{"compound": "wurtzite AlN with Y on 33.3% of the cation sites", "system": "(0001) film at -3% biaxial strain, one quasi-random Al32Y16N48 cell, uniform polarization reversal through the layered hexagonal structure", "method": "r2SCAN+rVV10", "Psp (half the switching charge along c) [μC/cm2]": 123.2, "mean distance moved by the anions relative to the cations [Å]": 1.289, "path-averaged Z* per anion [e]": -2.90}